Simulation summary

r2SCAN+rVV10, averaged at 300 K predicts that orthorhombic ClHfInS3 (space group Pmma) has an avg. m_h* of 0.52 m_e.
r2SCANh predicts that cubic FrORb (space group F-43m) has an average volume per atom of 30 Å³ per atom.
r2SCAN+rVV10 gives orthorhombic In2Se4Yb (space group Cccm) a ρ of 6.38 g/cm3, a formation energy ΔE_cp relative to the most competing phases of 40 meV/atom and a cohesive energy (E_coh) of 3.72 eV atom⁻¹.
r2SCAN+rVV10 gives tetragonal BaCd3Sb4Sr2 (space group I-42d) a magnetic moment per atom of 0.0 μ_B/atom.
r2SCAN+rVV10 gives orthorhombic CaP2Pt (space group Cmcm) a ρ of 6.53 g/cm3, a formation energy ΔE_cp relative to the most competing phases of 102 meV/atom, a cohesive energy (E_coh) of 4.85 eV atom⁻¹ and a total density of states (TDOS) at E_F of 0.23 per eV per atom.
r2SCAN+rVV10 predicts that orthorhombic Ge3Lu3Sn2 (space group Cmcm) has a ρ of 9.34 g/cm3, a formation energy ΔE_cp relative to the most competing phases of 8 meV/atom, a cohesive energy (E_coh) of 4.79 eV atom⁻¹ and a total density of states (TDOS) at E_F of 0.41 per eV per atom.
r2SCAN+rVV10 predicts that tetragonal Au2GeS4Sr (space group P-421c) has an average volume per atom of 23 Å³ per atom.
r²SCAN predicts that Cs2SnAs2 (space group Ibam) has a ρ of 4.38 g/cm3, a formation energy ΔE_cp relative to the most competing phases of -52 meV/atom and a cohesive energy (E_coh) of 2.66 eV atom⁻¹.
r2SCAN+rVV10 gives orthorhombic BiBr4La3O4 (space group Pmm2) an E_form of -2.8 eV atom⁻¹.
r²SCAN predicts that trigonal Li3P2Sc (space group P-3m1) has a magnetic moment per atom of 0.0 μ_B/atom.
r2SCAN+rVV10 predicts that orthorhombic BrO2Ta (space group Cmcm) has a ρ of 7.11 g/cm3, a formation energy ΔE_cp relative to the most competing phases of -15 meV/atom and a cohesive energy (E_coh) of 6.41 eV atom⁻¹.
GGA-PBE gives cubic SSbSeTl (space group F-43m) an E_form of -0.3 eV atom⁻¹.